First-principles data

At the HSE06 level, a defect pair of an O self-interstitial and a Nb substitutional on Hf (Oᵢ–Nb_{Hf}) in monoclinic HfO₂ (No. 14) (most favourable atomic arrangement for each defect charge) (remark: the supercell may bias an open shell's anisotropy; not checked against measurements) shows a min eig(Pij), elastic dipole tensor, q = -2, EF − E_VBM = 0 (positive for expansion) of -3.0 eV, a middle eigenvalue of the elastic dipole tensor, charge state -2, EF at the valence band maximum (positive for lattice expansion) of 0.7 eV and a largest principal value of the elastic dipole tensor in charge state -2 with the Fermi level at the VBM (positive for lattice expansion) of 6.5 eV.